First-principles data

compound  system  method  remark  result
amorphous In-Ga-Zn oxide (In:Ga:Zn = 1:1:2)  O atom (bonded to 2 In, 1 Ga and 1 Zn; to 2 In and 1 Ga without the defect; 3.43 Å from the defect) at an O vacancy (charge +2; the missing O was bonded to 3 In and 1 Zn; nearest metals In at 2.1 Å, In at 2.2 Å, Zn at 2.4 Å, In at 2.8 Å and Zn at 3.5 Å)  LAK on r2SCAN geometries  such values missed their lab check; a learned potential made the glass; includes a lasting rearrangement of the glass  quadrupole coupling C_Q of ¹⁷O 3.42 MHz
aqueous cleavage of the Si-H bond of Si(BH3⁻)(SiH3)(OH)-H (a cluster model of silicon with boron) by F⁻  3 added explicit waters, c(etchant) = 1 mol/L, along the associative path  PBE0-D3(BJ)/SMD//B3LYP-D4  this method missed its lab check; the change with temperature is unreliable; continuum solvation is poor at so high a charge  log10 of the Eyring rate per bond in s⁻¹ (80 °C, 1 mol/L of etchant) -5.1
bare W(110)  C atom (in C5MoO5; bonded to O and Mo, and to 3 W of the surface; one of 2 alike) of reacted Mo(CO)6 (split into C5MoO5 (on W) and CO (on W)), coverage 0.88 per nm²  PBEsol ΔSCF on r2SCAN+rVV10 geometries  not checked against measurements; other products may be lower  core-level C 1s binding-energy shift (relative to C bonded to O and Mo in gaseous hexacarbonylmolybdenum, after adding the adsorbate-free surface's work function) -3.82 eV
conversion of adsorbed CH3CO and adsorbed oxygen into adsorbed CH2CO and adsorbed OH on Mo(110)  -  optB88-vdW//rev-vdW-DF2  the same calculation in rev-vdW-DF2 missed its lab check  activation barrier from the separately adsorbed reactants 1.47 eV